{"compound": "amorphous TiO₂ with 4.1 OH/nm²", "system": "reaction MoO2Br2 → MoO2Br* + Br*, surface cell area 1.46 nm², p = 10 Pa", "method": "transition-state theory on rev-vdW-DF2//r2SCAN+rVV10", "remark": "this method missed its lab check on sticking probabilities; one patch of a glass that a learned potential made; the saddle may be that of another motion; with estimated vibrations", "log10 of the rate constant of the reaction from the adsorbed state in s⁻¹ (250 °C)": 11.0}
{"compound": "amorphous In-Ga-Zn oxide (In:Ga:Zn = 5:1:3)", "system": "O atom (bonded to 2 In and 2 Zn; to 3 In and 2 Zn without the defect; 2.62 Å from the defect) at an O vacancy holding two H (charge +2; as one H on metal and a hydroxyl; the missing O was bonded to 3 In and 1 Zn; nearest metals In at 2.0 Å, In at 2.5 Å, In at 2.6 Å, Zn at 2.6 Å and In at 3.6 Å)", "method": "r2SCAN meta-GGA", "remark": "not checked against measurements; a learned potential made the glass; without the cell's charged background, about 0.2 eV higher per unit of positive charge; with the core hole its sign may differ", "initial-state O 1s binding-energy shift (relative to its element's mean in the defect-free film) [eV]": 0.36, "initial-state O 1s binding-energy shift (relative to the same atom without the defect) [eV]": 0.53}
{"compound": "polar orthorhombic (Pca21) ZrO2 with Ce on 6.25% of the cation sites, with the dopants filling adjacent cation planes in turn, normal to the polar phase's b axis", "system": "stress-free, Zr30Ce2O64 cell", "method": "r2SCAN meta-GGA", "remark": "not checked against measurements", "Hill bulk modulus [GPa]": 202, "Hill shear modulus [GPa]": 102}
{"compound": "the gas-phase oxidative addition Ru(PhEt) + H2 → RuH2(PhEt)", "system": "PhEt: ethylbenzene", "method": "ωB97M-V//ωB97X-D3(BJ) (ωB97X-V for some structures)", "remark": "this method missed its lab check on activation energies; DFT didn't confirm the whole path", "transition-state enthalpy at 298 K (relative to the separated reactants, triplet path, step 2 of 2) [kJ/mol]": -61.4}